Computed values

When a Zn atom (neighbours O at 1.81, 1.86 and 2.03 Å; nearest metal In at 3.13 Å; 2.93 Å from the defect) at an O vacancy (charge +2; the missing O was bonded to 2 In, 1 Ga and 1 Zn; nearest metals Ga at 2.1 Å, In at 2.2 Å, In at 2.7 Å, Zn at 2.9 Å and Ga at 3.1 Å) in reduced-density amorphous InGaZnO4 (ρ = 4.75 g cm⁻³) is calculated with HSE06 ΔSCF on r²SCAN geometries (remark: not checked against measurements; a learned potential made the glass; includes a lasting rearrangement of the glass; without the cell's charged background, about 0.2 eV higher per unit of positive charge), the core-electron binding energy shift ΔCEBE of Zn 2p from the Zn mean in the defect-free film is 0.87 eV. We ran r²SCAN+rVV10 on the reaction Zr-O-H* + HfCl4 → Zr-O-HfCl3* + HCl (next cycle's ligand exchange; following O-H* + ZrCl4 → O-ZrCl3* + HCl and then O-ZrCl3* + H2O → O-ZrCl2(OH)* + HCl and then O-ZrCl2(OH)* + H2O → O-ZrCl(OH)2* + HCl and then O-ZrCl(OH)2* + H2O → O-Zr(OH)3* + HCl; the grafted Zr is bonded to one O and one OH of the surface) on SiO2(101) surface (α-cristobalite) bearing 4.9 OH/nm² as single silanols (1.63 nm² surface cell) and found that its ΔZPE‡ (transition state minus adsorbed state) is -0.10 eV, its ΔZPE of the transition state relative to the separated reactants is -0.02 eV, its zero-point energy correction to the adsorption energy before reaction is 0.08 eV and its ΔE_ZPE of the overall reaction, from separated reactants to separated products is -0.04 eV.